Simulation summary

We ran HSE on K on Si's site in GeSi3 in P-4m2 (an ordered alloy, on the 2g site with 2 Si + 2 Ge neighbours at a mean 2.38 Å) (remark: this charge state isn't settled) and found that its shortest K–Ge separation, defect charge -2 is 3.10 Å and its K displacement from the ideal lattice site, charge state -2 is 1.11 Å.